Q: What does HSE06 + SOC give for W2NiB2 (space group Immm)?
A: The intrinsic c-axis conductivity per unit relaxation time (σc/τ) at T = 300 K is 30 ×10¹⁸ per Ω m s, the intrinsic c-axis conductivity per unit relaxation time (σc/τ) at T = 600 K is 42 ×10¹⁸ per Ω m s and the intrinsic c-axis conductivity per unit relaxation time (σc/τ) at T = 900 K is 58 ×10¹⁸ per Ω m s.

Task: estimate the DFT (r2SCAN) result for T′-phase CuLa₂O₄.
Answer: orientation-averaged linear CTE (1000 K) 12.8 10⁻⁶/K